First-principles data

Task: estimate the r2SCAN result for neutral interstitial Ba in trigonal Ba<sub>3</sub>YFe<sub>2</sub>O<sub>9</sub> [P-3m1] (30-atom supercell) (remark: doubtful).
Answer: spin polarisation in the vicinity of the Fermi level 42.89 %

Task: estimate the r2SCAN result for the (010) surface of orthorhombic VMo<sub>3</sub> [Immm] (4.4 Å thick film).
Answer: work function Φ 4.47 eV

Task: estimate the PBEsol result for Ta substituting for Sn in monoclinic ordered HfSn<sub>0.5</sub>Ge<sub>0.5</sub>O<sub>4</sub> [Pm] (substituted fraction x = 1/4) (remark: doubtful: the moment doesn't fit the electron count, so bands are partly filled on this k-mesh).
Answer: theoretical max. energy gap near E<sub>F</sub> 2.212 eV and theoretical energy gap between occupied and unoccupied states 0.000 eV

Task: estimate the HSE06 result for NbCo2Al3 [P4/mmm] (remark: doubtful: it includes the strain energy of another functional's geometry).
Answer: ΔE<sub>f</sub> -0.42 eV/atom

Task: estimate the AM05 result for Fe substituting for Pt in tetragonal K<sub>3</sub>PtH<sub>5</sub> [P4/mbm] (substituted fraction x = 1/4).
Answer: net spin magnetic moment per cell 2 Bohr magnetons and largest on-site spin moment 2.006 Bohr magnetons

Q: What does r2SCAN give for tetragonal FeCu<sub>4</sub>Pd<sub>4</sub> [I4/mmm]?
A: The ΔE<sub>f</sub> is -0.11 eV/atom.

Q: What does PBEsol give for trigonal BaMgAsH [P3m1]?
A: The directionally averaged hole effective mass (harmonic mean) is 0.449 mₑ, the shear modulus (VRH average) is 28.57 GPa, the modulus of elasticity (Hill average) is 69.34 GPa, the C<sub>11</sub> is 104.5 GPa and the C<sub>12</sub> is 40.47 GPa.

Task: estimate the HSE06 result for the (100) surface of tetragonal ZnAs<sub>2</sub> [P4<sub>3</sub>2<sub>1</sub>2] (8.0 Å thick film).
Answer: theoretical lowest direct band-gap energy E<sub>dir</sub> 0.970 eV
Measurements on bulk ZnAs2 (P21/c) find a band gap of 0.92 eV.

Task: estimate the PET-OMat-S (machine-learned potential) result for a neutral S interstitial in CuPS [Pnma] (24-atom cell, from the pure elements).
Answer: formation enthalpy 1.54 eV

Q: What does r2SCAN give for monoclinic Ba<sub>3</sub>La<sub>3</sub>AsP<sub>2</sub>Se<sub>3</sub> [Cm]?
A: The theoretical bandgap energy is 1.14 eV.

Q: What does r2SCAN give for tetragonal ordered Ta<sub>0.5</sub>Nb<sub>0.5</sub>Mo<sub>3</sub> [P4/mmm]?
A: The unit-cell parameter a is 4.501 Å and the c lattice constant is 6.366 Å.

Task: estimate the sX-LDA result for the (110) surface of tetragonal SnS<sub>2</sub> [I-42d] (10.1 Å thick film).
Answer: theoretical bandgap energy 2.23 eV
Experimentally, bulk SnS2 (2H) has a band gap of 2.18 eV.